compound; space group; method; average DOS within approximately ±0.2 eV of the Fermi level [states/eV per atom]
CuInGa3; P21/m, monoclinic; r²SCAN+SOC; 0.299